formula & symmetry & method & remark & energy of formation [eV per atom] \\
\hline
Zn2AuMg5 & I4/mcm, No. 140 & rVV10 & doubtful: it includes the strain energy of another functional's geometry & -0.21 \\